r2SCAN+U run on ZnTiMo(PO4)3 [R3c] finished: electron density of states mass = 25 m_e, effective density of conduction states at 300 K = 3.2e+21 per cm³, distance to the next conduction band of its spin = 0.03 eV, hole density of states mass = 30 m_e, effective density of valence states at 300 K = 4.1e+21 per cm³, distance to the next valence band of its spin = 0.00 eV